Computed values

HSE06 on r2SCAN geometries gives a Ga atom (neighbours O at 1.82, 1.84 and 1.89 Å; H at 1.64 Å; nearest metal In at 3.16 Å; 1.64 Å from the defect) at an O vacancy holding two H (charge 0; as two H on metals; the missing O was bonded to 2 In and 1 Ga; nearest metals Ga at 1.7 Å, In at 2.0 Å, In at 2.4 Å, Ga at 3.3 Å and Zn at 3.8 Å) in underdense amorphous InGaZnO4 of density 4.75 g/cm³ (remark: such values missed their lab check; a learned potential made the glass) a NQCC C_Q for Ga-71 of 19.0 MHz and an EFG asymmetry parameter η of 0.56.

DFT-r2SCAN predicts that a Ga atom (bonded to 4 O; to 5 O without the defect; 3.69 Å from the defect) at an O vacancy (charge +2; the missing O was bonded to 3 Ga; nearest metals Ga at 2.4 Å, Ga at 2.4 Å, Ga at 3.0 Å, Ga at 3.2 Å and Ga at 3.5 Å) in amorphous Ga2O3 (remark: such values missed their lab check; a learned potential made the glass; includes a lasting rearrangement of the glass) has a NQCC C_Q for Ga-71 of -20.7 MHz and an EFG asymmetry parameter η of 0.89.

DFT-r2SCAN predicts that a Ga atom (with a share of the trapped electrons; neighbours O at 1.86, 1.99, 2.03 and 2.07 Å; nearest metal Ga at 2.61 Å; 1.84 Å from the defect) at an O vacancy (charge 0; the missing O was bonded to 3 Ga; nearest metals Ga at 1.6 Å, Ga at 1.8 Å, Ga at 2.4 Å, Zn at 2.7 Å and Ga at 3.5 Å) in a-InGaZnO (In:Ga:Zn = 1:2:1) (remark: such values missed their lab check; a learned potential made the glass) has a NQCC C_Q for Ga-71 of 19.8 MHz and an EFG asymmetry parameter η of 0.82.

DFT-r2SCAN gives a Ga atom (bonded to 4 O; 3.17 Å from the defect) at interstitial H (charge -1; as H on metal; nearest metals In at 1.8 Å, In at 1.9 Å, Ga at 2.7 Å, Ga at 3.2 Å and In at 3.4 Å) in a-InGaZnO (In:Ga:Zn = 2:2:1) (remark: such values missed their lab check; a learned potential made the glass; usually not the lowest form at this charge) a NQCC C_Q for Ga-71 of 15.0 MHz and an EFG asymmetry parameter η of 0.77.